Calculated properties

Crystal & Functional & Remark & Result \\
\hline
Σ73 (11 -3 4)[11-2] symmetric tilt grain boundary in bcc Mo & RPBE & the same calculation in r2SCAN missed its lab check & σGB (grain boundary energy) 1.930 J/m2 \\
asymmetric 21.8° grain boundary (1 -5 3)/(1 -17 5) (Σ21) in fluorite NiSi2 & RPBE & not checked against measurements & grain boundary formation energy 0.88 J/m2 \\
Σ51 (117)/[1-10] symmetric tilt boundary of FCC Al & PBEsol & the same calculation in r2SCAN missed its lab check & σGB (grain boundary energy) 0.502 J/m2 \\
Σ7 (321)[-111] symmetric tilt grain boundary in rock-salt MgO & PBEsol & not checked against measurements & σGB (grain boundary energy) 2.400 J/m2 \\
asymmetric (9 -1 2)/(0 1 -5) grain boundary with a misorientation of 91° in C11b WSi2 & RPBE & not checked against measurements; a lower structure may exist & grain boundary formation energy 2.02 J/m2 \\
the Σ5 (430)/(100)[001] asymmetric tilt grain boundary in CsCl-type RuAl & RPBE & not checked against measurements; may depend on the cell's size & σGB (grain boundary energy) 1.270 J/m2 \\
asymmetric tilt grain boundary in fcc Cu with tilt axis [111], θ = 25.9° and GB planes (-9 16 -7)/(-1 1 0) & r2SCAN & not checked against measurements & grain boundary formation energy 0.98 J/m2 \\
(11-21) twin boundary of TaN in its WC-type structure & RPBE & not checked against measurements & σGB (grain boundary energy) 2.174 J/m2 \\